Computed values

We ran r2SCAN meta-GGA on MgNb2O6 (space group Pbcn) and found that its lattice thermal conductivity along a at 300 K by the Boltzmann equation in r2SCAN is 5.24 W/(m K), its lattice thermal conductivity along b at 300 K by the Boltzmann equation in r2SCAN is 4.95 W/(m K), its lattice thermal conductivity along c at 300 K by the Boltzmann equation in r2SCAN is 8.18 W/(m K), its free path beyond which half of the heat is carried at 300 K by the Boltzmann equation in r2SCAN is 36.5 nm, its mean lattice thermal conductivity with one isotope of each element at 300 K by the Boltzmann equation in r2SCAN is 6.17 W/(m K) and its share of the heat-carrying phonons' scattering that is by four-phonon collisions at 300 K by the Boltzmann equation in r2SCAN is 3.4 %. We ran r2SCAN+rVV10 on GaBeCuSe3 (space group Cm) and found that its lattice thermal conductivity along a at 300 K by the Boltzmann equation in r2SCAN is 11.15 W/(m K), its lattice thermal conductivity along b at 300 K by the Boltzmann equation in r2SCAN is 13.06 W/(m K), its lattice thermal conductivity along c at 300 K by the Boltzmann equation in r2SCAN is 10.16 W/(m K), its free path beyond which half of the heat is carried at 300 K by the Boltzmann equation in r2SCAN is 165.0 nm, its mean lattice thermal conductivity with one isotope of each element at 300 K by the Boltzmann equation in r2SCAN is 11.84 W/(m K) and its share of the heat-carrying phonons' scattering that is by four-phonon collisions at 300 K by the Boltzmann equation in r2SCAN is 12.2 %. We ran r2SCAN meta-GGA on ZrCuSiAs-type LaZnAsO (space group P4/nmm) and found that its lattice thermal conductivity along a at 300 K by the Boltzmann equation in r2SCAN is 7.61 W/(m K), its lattice thermal conductivity along b at 300 K by the Boltzmann equation in r2SCAN is 7.61 W/(m K), its lattice thermal conductivity along c at 300 K by the Boltzmann equation in r2SCAN is 3.17 W/(m K), its free path beyond which half of the heat is carried at 300 K by the Boltzmann equation in r2SCAN is 21.6 nm, its mean lattice thermal conductivity with one isotope of each element at 300 K by the Boltzmann equation in r2SCAN is 6.17 W/(m K) and its share of the heat-carrying phonons' scattering that is by four-phonon collisions at 300 K by the Boltzmann equation in r2SCAN is 7.1 %. We ran r2SCAN meta-GGA on olivine-type Mn2SiS4 (space group Pnma) (remark: without scattering by spins) and found that its lattice thermal conductivity along a at 300 K by the Boltzmann equation in r2SCAN is 1.69 W/(m K), its lattice thermal conductivity along b at 300 K by the Boltzmann equation in r2SCAN is 2.42 W/(m K), its lattice thermal conductivity along c at 300 K by the Boltzmann equation in r2SCAN is 3.35 W/(m K), its mean lattice thermal conductivity with one isotope of each element at 300 K by the Boltzmann equation in r2SCAN is 2.52 W/(m K) and its lattice thermal conductivity in its best direction at 300 K by the Boltzmann equation in r2SCAN is 3.35 W/(m K). When Ba2CaAs2 (space group Ibam) is calculated with r2SCAN+rVV10, the lattice thermal conductivity along a at 300 K by the Boltzmann equation in r2SCAN is 1.42 W/(m K), the lattice thermal conductivity along b at 300 K by the Boltzmann equation in r2SCAN is 1.11 W/(m K), the lattice thermal conductivity along c at 300 K by the Boltzmann equation in r2SCAN is 1.67 W/(m K), the free path beyond which half of the heat is carried at 300 K by the Boltzmann equation in r2SCAN is 8.7 nm, the mean lattice thermal conductivity with one isotope of each element at 300 K by the Boltzmann equation in r2SCAN is 1.41 W/(m K) and the share of the heat-carrying phonons' scattering that is by four-phonon collisions at 300 K by the Boltzmann equation in r2SCAN is 10.5 %. When SnBeK2Te4 (space group I-42m) is calculated with r2SCAN meta-GGA, the lattice thermal conductivity along a at 300 K by the Boltzmann equation in r2SCAN is 0.66 W/(m K), the lattice thermal conductivity along b at 300 K by the Boltzmann equation in r2SCAN is 0.66 W/(m K), the lattice thermal conductivity along c at 300 K by the Boltzmann equation in r2SCAN is 2.07 W/(m K), the free path beyond which half of the heat is carried at 300 K by the Boltzmann equation in r2SCAN is 14.5 nm, the mean lattice thermal conductivity with one isotope of each element at 300 K by the Boltzmann equation in r2SCAN is 1.14 W/(m K) and the share of the heat-carrying phonons' scattering that is by four-phonon collisions at 300 K by the Boltzmann equation in r2SCAN is 12.6 %. We ran r2SCAN+rVV10 on Mg5Te4S (space group I-4m2) and found that its lattice thermal conductivity along a at 300 K by the Boltzmann equation in r2SCAN is 8.63 W/(m K), its lattice thermal conductivity along b at 300 K by the Boltzmann equation in r2SCAN is 8.63 W/(m K), its lattice thermal conductivity along c at 300 K by the Boltzmann equation in r2SCAN is 5.59 W/(m K), its free path beyond which half of the heat is carried at 300 K by the Boltzmann equation in r2SCAN is 87.9 nm, its mean lattice thermal conductivity with one isotope of each element at 300 K by the Boltzmann equation in r2SCAN is 7.90 W/(m K) and its share of the heat-carrying phonons' scattering that is by four-phonon collisions at 300 K by the Boltzmann equation in r2SCAN is 16.0 %. Measurements on GaP (cubic, F-43m) find a thermal conductivity of 77 W/(m K) (300 K). Measurements on GaP (zincblende, F-43m) find a thermal conductivity of 77 W/(m K) (298 K). We ran r2SCAN meta-GGA on 2H-gallium monophosphide and found that its lattice thermal conductivity along a at 300 K by the Boltzmann equation in r2SCAN is 111.19 W/(m K), its lattice thermal conductivity along b at 300 K by the Boltzmann equation in r2SCAN is 111.19 W/(m K), its lattice thermal conductivity along c at 300 K by the Boltzmann equation in r2SCAN is 103.86 W/(m K), its free path beyond which half of the heat is carried at 300 K by the Boltzmann equation in r2SCAN is 1081.2 nm, its mean lattice thermal conductivity with one isotope of each element at 300 K by the Boltzmann equation in r2SCAN is 119.81 W/(m K) and its share of the heat-carrying phonons' scattering that is by four-phonon collisions at 300 K by the Boltzmann equation in r2SCAN is 19.0 %. We ran r2SCAN meta-GGA on Mg3In2S6 (space group R3) and found that its lattice thermal conductivity along a at 300 K by the Boltzmann equation in r2SCAN is 4.17 W/(m K), its lattice thermal conductivity along b at 300 K by the Boltzmann equation in r2SCAN is 4.17 W/(m K), its lattice thermal conductivity along c at 300 K by the Boltzmann equation in r2SCAN is 4.83 W/(m K), its free path beyond which half of the heat is carried at 300 K by the Boltzmann equation in r2SCAN is 76.1 nm, its mean lattice thermal conductivity with one isotope of each element at 300 K by the Boltzmann equation in r2SCAN is 4.42 W/(m K) and its share of the heat-carrying phonons' scattering that is by four-phonon collisions at 300 K by the Boltzmann equation in r2SCAN is 8.3 %. We ran r2SCAN+rVV10 on ZrSr4N4 (space group P-1) and found that its lattice thermal conductivity along a at 300 K by the Boltzmann equation in r2SCAN is 2.75 W/(m K), its lattice thermal conductivity along b at 300 K by the Boltzmann equation in r2SCAN is 2.99 W/(m K), its lattice thermal conductivity along c at 300 K by the Boltzmann equation in r2SCAN is 2.86 W/(m K), its free path beyond which half of the heat is carried at 300 K by the Boltzmann equation in r2SCAN is 30.2 nm, its mean lattice thermal conductivity with one isotope of each element at 300 K by the Boltzmann equation in r2SCAN is 2.93 W/(m K) and its share of the heat-carrying phonons' scattering that is by four-phonon collisions at 300 K by the Boltzmann equation in r2SCAN is 9.3 %. We ran r2SCAN meta-GGA on beta-tricadmium tellurate and found that its lattice thermal conductivity along a at 300 K by the Boltzmann equation in r2SCAN is 4.72 W/(m K), its lattice thermal conductivity along b at 300 K by the Boltzmann equation in r2SCAN is 4.72 W/(m K), its lattice thermal conductivity along c at 300 K by the Boltzmann equation in r2SCAN is 4.15 W/(m K), its free path beyond which half of the heat is carried at 300 K by the Boltzmann equation in r2SCAN is 54.1 nm, its mean lattice thermal conductivity with one isotope of each element at 300 K by the Boltzmann equation in r2SCAN is 4.56 W/(m K) and its share of the heat-carrying phonons' scattering that is by four-phonon collisions at 300 K by the Boltzmann equation in r2SCAN is 9.1 %. We ran r2SCAN meta-GGA on AlInCu2Se2S2 (space group C2) and found that its lattice thermal conductivity along a at 300 K by the Boltzmann equation in r2SCAN is 5.20 W/(m K), its lattice thermal conductivity along b at 300 K by the Boltzmann equation in r2SCAN is 4.62 W/(m K), its lattice thermal conductivity along c at 300 K by the Boltzmann equation in r2SCAN is 5.04 W/(m K), its free path beyond which half of the heat is carried at 300 K by the Boltzmann equation in r2SCAN is 170.3 nm, its mean lattice thermal conductivity with one isotope of each element at 300 K by the Boltzmann equation in r2SCAN is 5.08 W/(m K) and its share of the heat-carrying phonons' scattering that is by four-phonon collisions at 300 K by the Boltzmann equation in r2SCAN is 13.9 %.